Simulation summary

When dissociative electron attachment to gas-phase ZrCl4 yielding Cl⁻ and ZrCl3 is calculated with ωB97M-V//ωB97X-D3(BJ) (remark: not checked against measurements), the 0 K thermochemical threshold energy is 1.27 eV.
We ran PBEsol on the band of the symmetric C-H stretch of CH2 bonded to C and Si (one mode per cell) at the reacting site after the step O-H* + Si(nPr)Cl3 → O-Si(nPr)Cl2* + HCl on hydroxylated (101) face of α-cristobalite SiO2 with 4.9 OH nm⁻² present as single silanols (1.6 nm² per periodic cell) (remark: the product may have lower forms) and found that its average bond length for the stretching mode is 1.108 Å.
We ran transition-state theory on optB88-vdW//r2SCAN+rVV10 on the reaction Mo(cht)(CO)3 → Mo(cht)(CO)2* + CO* (Mo(cht)(CO)3 = tricarbonyl(cycloheptatriene)molybdenum) at a full inhibitor layer of acetylacetone (enol) (bound by Hacac → C5H7O2* + ½ H2; 3.3 per nm²) on bare Mo(110) (1.54 nm² cell, gas at 10 Pa) (remark: not checked against measurements; from a constrained structure, not a true saddle; the final products' energy is unknown; with estimated vibrations) and found that its log10(net TOF / s⁻¹) at 150 °C, without competing reactions is -39.4, its log10(net TOF / s⁻¹) at 250 °C, without competing reactions is -32.8 and its log10(net TOF / s⁻¹) at 350 °C, without competing reactions is -28.2.
When one CH4 molecule in Si36N22C28H54 model of a-SiCN:H at 39 at% H (at the migration bottleneck of one glass model, centred 2.11 Å from the nearest atom before gas insertion, tightest contact 1.95 Å from guest H to host H) is calculated with PBE0-D3(BJ) on r2SCAN+rVV10 geometries (remark: not checked against measurements; the glass is a bond-switching model), the permeation energy barrier ΔE_perm (top of the easiest pathway through the glass, with the free gas as zero) is 0.19 eV and the energy barrier for diffusion along the easiest path through the glass (highest point minus lowest-energy site) is 0.53 eV.
We ran ωB97M-V//ωB97X-D3(BJ) on the reaction WO(OH)2⁺(g) → WO(OH)(g) + OH⁺(g) (remark: not checked against measurements) and found that its fragmentation energy at 0 K is 10.39 eV.
When atomic fluorine (one atom) on a freestanding monolayer h-BN nanosheet with a single B-site vacancy (at the maximum of the minimum-energy path through the sheet) is calculated with r2SCAN+rVV10, the net spin moment is 0.00 μB, the size of the largest atomic moment that opposes the main one (in its PAW sphere) is 0.64 μB and the size of the largest atomic moment (in its PAW sphere) is 0.64 μB.
When the gas-phase dissociative electron attachment e⁻ + WH2F → WH2⁻ + F is calculated with r2SCAN-D4//ωB97X-D3(BJ) (remark: not checked against measurements), the 0 K thermochemical threshold energy is 5.14 eV.
We ran rev-vdW-DF2//r2SCAN+rVV10 on the reaction [C5H9O2]* + HfCp(NMe2)3 → NMe2* + [C5H9O2]Hf(C5H5)(NMe2)2* (HfCp(NMe2)3 = (cyclopentadienyl)tris(dimethylamido)hafnium) at a full inhibitor layer of pivalic acid (bound by tBuCOOH → C5H9O2* + ½ H2; 3.8 per nm²), less one molecule per cell, on bare Ru(0001) (1.57 nm² cell) (remark: not checked against measurements; from a constrained structure, not a true saddle) and found that its ETS − E(separated reactants) is 2.17 eV and its activation energy Ea referenced to the adsorbed state is 2.79 eV.
When oxygen vacancy in amorphous mixed Ga–Zn oxide, metal ratio Ga:Zn = 2:1 (site-averaged, EF at the CBM, relative to ½O2) is calculated with DD-PBE0 (remark: a learned potential made the glass; not checked against measurements), the energy of formation for charge state +2 is 6.00 eV and the energy of formation for charge state 0 is 3.95 eV.
When the electron-attachment-induced fragmentation of vapor-phase SbClBr2 into SbClBr⁻ and neutral Br is calculated with PBE0-D3(BJ)//ωB97X-D3(BJ) (remark: not checked against measurements; a ground state's spin is unsure), the 0 K thermochemical threshold energy is 0.89 eV.
We ran r2SCAN + Boltzmann transport with electron-phonon scattering on Cu3Au-type TiIr3 (remark: this method missed its lab check) and found that its ρph(295 K) is 12.7 μΩ cm and its λ_mfp at 295 K, from ρλ/ρe-ph is 6.34 nm.
When gaseous SiCl(OEt)⁺ (doublet, cation of: chloro(ethoxo)silicon) is calculated with ωB97X-D3(BJ), the Si–Cl separation is 1.971 Å, the Si–O separation is 1.561 Å and the Cl–Si–O valence angle is 119 deg.
We ran r2SCAN + T-matrix and Boltzmann transport on a lanthanum atom occupying a boron lattice site (LaB) in c-BN (with 1 × 10²⁰ cm⁻³ of charge-neutral defects) (remark: this method missed its lab check) and found that its phonon thermal conductivity at 300 K with mean free paths limited to 20 nm by boundary scattering is 51.8 W/m·K, its phonon thermal conductivity at 300 K with mean free paths limited to 100 nm by boundary scattering is 116 W/m·K and its phonon thermal conductivity at 300 K with mean free paths limited to 1000 nm by boundary scattering is 179 W/m·K.
When the reaction Cu(hfac)2* → Cu(CF3C(O)CC(CF3)O)(hfac)* + H* on Al-terminated θ-CuAl2(001) precovered with 3.8 CH3 per nm² (1.83 nm² cell, hfac: hexafluoroacetylacetonate) is calculated with harmonic transition-state theory on RPBE//rev-vdW-DF2 (remark: the surface itself rearranges; it may split as it lands; the search may have missed a lower arrangement of the layer; may be too fast, as any rise to the separated fragments isn't counted), the log10 of the forward rate coefficient in s⁻¹ at 200 °C is -15.4, the log10 of the forward rate coefficient in s⁻¹ at 300 °C is -10.4 and the log10 of the forward rate coefficient in s⁻¹ at 400 °C is -6.8.
We ran ωB97X-D3(BJ) on gaseous GeF(dmamp) (name: (1-dimethylamino-2-methyl-2-propoxo)fluorogermanium) and found that its Hirshfeld partial charge on germanium is 0.27 e, its Hirshfeld partial charge on fluorine is -0.29 e and its Hirshfeld charge on the 1-dimethylamino-2-methyl-2-propoxo ligand is 0.03 e.
We ran transition-state theory on ωB97M-V//PBE0-D3(BJ) on the gas-phase reaction AlH2(NEtMe) → AlH2(NHMe) + C2H4 (remark: not checked against measurements) and found that its log10 of the first-order rate coefficient at the high-pressure limit, in s⁻¹, at 200 °C is -21.3, its log10 of the first-order rate coefficient at the high-pressure limit, in s⁻¹, at 300 °C is -15.2 and its log10 of the first-order rate coefficient at the high-pressure limit, in s⁻¹, at 400 °C is -10.9.